Calculated properties

Be<sub>2</sub>Li<sub>3</sub>NaS<sub>4</sub> in Cm
functional: optB88-vdW
calculated E<sub>gap</sub>: 4.14 eV

HfGa<sub>2</sub>MgO<sub>6</sub> in R3, uniaxial strain ∥ [11-20]: +1.2%
functional: DFT-PBEsol
calculated E<sub>gap</sub>: 3.57 eV

MnBaCs<sub>2</sub>Br<sub>6</sub> in P-3m1
functional: MGGAC
magnetic moment per atom: 0.50 μB/atom

Al<sub>2</sub>MgSe<sub>4</sub> in I-42m, ε<sub>biax</sub> = +3% in the (001) plane, all other strains zero
functional: r²SCAN+D3(BJ)
E<sub>strain</sub>: 14.81 meV/atom
mean in-plane stress σ<sub>∥</sub> (positive = tensile): 2.985 GPa

Zn<sub>2</sub>Si<sub>2</sub>PSb<sub>3</sub> in C2
functional: DFT-PBEsol
polycrystalline shear wave velocity: 2.711 km/s
θ<sub>D</sub> from the mean sound velocity: 308.2 K

AuYNa<sub>2</sub>I<sub>5</sub>Br in P1
functional: hybrid DFT (HSE06)
formation energy per atom: -1.35 eV per atom

Ag3Cu in Pmm2
functional: DFT (r2SCAN)
near-Fermi-level density of states (DOS, window half-width ≈ 0.2 eV): 0.289 states/eV per atom
⟨v<sub>F</sub>⟩: 12.04 10⁵ m/s
Drude plasma energy ħω_p averaged over directions: 8.907 eV
orientationally averaged ρλ figure of merit: 8.196 10⁻¹⁶ Ω m²

CdMgSSe in R3m
functional: DFT (r2SCAN)
Tr(κ<sub>L</sub>)/3 at 300 K: 9.771 W m⁻¹ K⁻¹
lattice thermal conductivity perpendicular to the c axis at 300 K: 10.87 W m⁻¹ K⁻¹
c-axis lattice thermal conductivity at 300 K: 7.572 W m⁻¹ K⁻¹
orientation-averaged phonon thermal conductivity at 300 K for isotopically pure material: 10.12 W m⁻¹ K⁻¹

PtAuScMg in P4mm
functional: hybrid DFT (HSE06)
remark: doubtful: it includes the strain energy of another functional's geometry
formation energy per atom: -0.97 eV per atom

In2GaAlN4 in No. 156
functional: DFT (r2SCAN)
mass density: 6.002 g/cm^3
average nearest-neighbor distance: 1.994 Å
unit-cell edge length a: 3.340 Å
unit cell dimension c: 10.95 Å
mean distance between the indium site and the 4 closest atoms: 2.118 Å

AlBN<sub>2</sub> in R3m, at a pressure of 4.5 GPa
functional: WC
calculated min. direct gap: 3.939 eV

AuAlSeS in P-1
functional: PET-OMat-S (machine-learned potential)
formation energy per atom: -0.59 eV per atom